Calculated properties

Formula; Space group; Method; Result
LaY3Mg; C2/m; DFT-r2SCAN; "field gradient Vzz (La) -2.82 ×10²¹ V/m²; field gradient's asymmetry (La) 0.69; quadrupole coupling size (La) 14.0 MHz; highest NQR line (La) 2.85 MHz; field gradient Vzz (Mg) 0.17 ×10²¹ V/m²; field gradient's asymmetry (Mg) 0.70"
Cs2(UO2)2(SO4)3; P-42_1m; DFT-r2SCAN; "field gradient Vzz (U) 101 ×10²¹ V/m²; field gradient's asymmetry (U) 0.05"
LaYNiCu; Amm2; DFT-r2SCAN; "interband ε2 (0.5 eV) 81; interband ε2 (0.75 eV) 57; interband ε2 (1 eV) 34; interband ε2 (1.25 eV) 22; interband ε2 (1.5 eV) 20; interband ε2 (2 eV) 17"
Co2PdTe3; P2_1/m; r2SCAN+rVV10; formation energy -0.09 eV/atom